Computed values

RPBE//r²SCAN+rVV10 gives the etch step (*Si)2(*SiH)Si(OH) + H2O(g) → (*Si)(*SiH)Si(OH)2 + *SiH (H2O breaking the Si-Si back bond) on Si(100)-(2×1), with one OH and one H on each dimer, and every OH on the same side of the row (1.18 nm² cell) (remark: not checked against measurements) an adsorption energy before reaction (negative if bound) of -0.28 eV and an E(product) − E(separated reactants) of 0.08 eV.

HSE06-D3(BJ)//r²SCAN+rVV10 predicts that the ligand transfer F* + GeCl4 → Cl* + GeFCl3, which hands Cl to a top Al atom (originally bonded to 3 O and 3 F) on F-terminated α-Al<sub>2</sub>O<sub>3</sub>(0001) (15.3 F/nm²) (cell area 1.37 nm²) (remark: not checked against measurements) has an adsorption energy before reaction (negative if bound) of -0.43 eV and an overall reaction energy for the lowest-energy surface structure found, separated reactants to separated products of 1.13 eV.

HSE06-D3(BJ)//r²SCAN+rVV10 with a CCSD(T) cluster correction predicts that the etch step (*N)2(*NH)GeF + H2O(g) → (*N)2GeF(OH)···*NH2 (H2O adding across the Ge-N back bond (to *NH); Ge in place of the reacting Si atom) on (0001)-oriented β-Si<sub>3</sub>N<sub>4</sub> covered by NH<sub>2</sub> and NH species at respective areal densities of 6.0 and 6.0 per nm² (in-plane cell area of 1.50 nm²) (remark: not checked against measurements) has a reactant adsorption energy (negative if bound) of -0.44 eV and an E(product) − E(separated reactants) of 0.38 eV.

r²SCAN+rVV10 predicts that the reaction O-H* + W(NtBu)2(NMe2)2 → O-W(NtBu)2(NMe2)* + HNMe2 (first ligand exchange) on silanol-terminated SiO<sub>2</sub>(101) in the α-cristobalite structure, α<sub>OH</sub> = 4.9 OH/nm² (single silanols only) (surface supercell of 1.63 nm²) (remark: not checked against measurements) has an adsorption energy before reaction (negative if bound) of -1.22 eV, an energy change on going from the separated reactants to the separated products of -1.14 eV, a ΔE<sub>rxn</sub> from the separated reactants to the separated products, at the most favourable site found of -1.33 eV, a reaction energy excluding product desorption (separated reactants to adsorbed products) of -1.80 eV and an energy cost of desorbing the gaseous product from the surface of 0.67 eV.

ωB97M-V//r²SCAN+rVV10 gives the reaction Ge2H6(g) → GeH3* + GeH3* (dissociative adsorption; GeH3 goes to the Si atom and GeH3 to the C atom) at the two atoms of one dimer (bare Si and bare C) on Si(001)-(2×1) with all other surface sites capped by H (surface supercell of 2.36 nm²) (remark: not checked against measurements) an adsorption energy before reaction (negative if bound) of -0.43 eV and a best-site reaction energy, separated reactants to product (best of the sites found) of -2.50 eV.

RPBE//r²SCAN+rVV10 gives the etch step (*Ge)2(*GeH)GeF + H2O(g) → (*Ge)(*GeH)GeF(OH) + *GeH (H2O breaking the Ge-Ge back bond) on (2×1) Ge(100) with one hydrogen atom chemisorbed on each atom of the surface dimers (in-plane cell area of 1.28 nm²) (remark: not checked against measurements) a reactant adsorption energy (negative if bound) of -0.06 eV and an E(product) − E(separated reactants) of 0.78 eV.

RPBE//r²SCAN+rVV10 gives the reaction BH3(g) + H* → BH2* + H2(g) (exchange with a surface group; the two bonds swap partners) at a surface Si atom on H-covered Si0.5Ge0.5(001)-2×1, strained to the lattice of Si (−2.0%) (2.36 nm² cell) (remark: not checked against measurements; one random arrangement of the alloy) an adsorption energy before reaction (negative if bound) of -0.50 eV.

HSE06-D3(BJ)//r²SCAN+rVV10 gives the ligand transfer O* + SF4 → O-SF3* + F*, which hands F to a top Mo atom (originally bonded to 6 O) on bare α-MoO3(010) (1.29 nm² cell) (remark: not checked against measurements; the slab may be too thin) an adsorption energy before reaction (negative if bound) of -0.26 eV, an E(product) − E(separated reactants) of 0.57 eV and a minimum ΔE<sub>rxn</sub> over the sites sampled (separated reactants → product) of 0.27 eV.